Simulation summary

* TlCaPb2SnV3O12 (P-1): HSE theoretical VBM–CBM gap 3.74 eV
* H3O5LiS (Pna21): HSE theoretical VBM–CBM gap 7.69 eV
* W2Ba3O9 (R-3c): HSE theoretical VBM–CBM gap 5.13 eV
* YLaCaO4 (Pnma): r²SCAN theoretical VBM–CBM gap 3.70 eV
* Ag8Pt33Ni18Mg (P-3m1): r²SCAN theoretical VBM–CBM gap 0.00 eV
* CaSr2F6 (I4/mmm): HSE theoretical VBM–CBM gap 9.06 eV
* ZnNa2H2Te (Pnma): an optimally tuned hybrid with spin-orbit coupling theoretical VBM–CBM gap 4.04 eV
* Hf2CdSrO6 (R-3): HSE theoretical VBM–CBM gap 5.07 eV
* SrCa6Zn8OsC16O48 (R-3): r²SCAN theoretical VBM–CBM gap 1.87 eV
* Al3SbTe3 (P-3m1): r2SCAN+rVV10 theoretical VBM–CBM gap 1.50 eV
* VAl3O6 (P2): HSE theoretical VBM–CBM gap 2.83 eV
* SnCa2 (P-62m): HSE theoretical VBM–CBM gap 0.33 eV [measured: SnCa2 (Pnma): band gap = 0.9 eV (298 K, from conductivity slope or optical absorption edge, not stated which)]